DFT results

We ran r2SCAN meta-GGA on C6H9CdCl2N3S in P-1 and found that its r2SCAN gap without SOC is 3.41 eV. We ran r2SCAN+U on indium chromium fluoride (In3CrF6) in P4/mnc and found that its shortest Cr–F distance is 1.92 Å and its shortest In–F distance is 2.62 Å. When strontium zinc ruthenium oxide (Sr2ZnRuO6) in I4/m is calculated with r2SCAN meta-GGA, the calculated electronic band gap is 0.00 eV. When intermetallic Li2AgIn8 in P4/mmm is calculated with r2SCAN meta-GGA, the ħω_p is 6.83 eV, the Fermi-surface rms average of vF is 11.0 ×10⁵ m/s, the resistivity–mean free path product (ρλ) is 12.1 ×10⁻¹⁶ Ω m², the minimum unscreened plasma frequency is 6.53 eV, the max. plasma freq. is 6.98 eV and the ρ × λ (best axis) is 11.7 ×10⁻¹⁶ Ω m². We ran r2SCAN+rVV10 on In2SiTe in I-42d and found that its occupied Te 5s band center relative to the valence band maximum is -11.38 eV, its number of 5p electrons per tellurium atom in filled states is 4.3 and its occupied Te 5p band center relative to the valence band maximum is -2.83 eV. When cesium indium tin bromide (CsInSnBr6) in P312 is calculated with HSE06 hybrid DFT, the calculated electronic band gap is 2.93 eV. When Sn4SbSe7 in Cm is calculated with r2SCAN+rVV10, the ρ × λ (worst axis) is 184 ×10⁻¹⁶ Ω m². We ran r2SCAN meta-GGA on CaY2Al in Immm and found that its average volume per atom is 29.9 Å³/atom.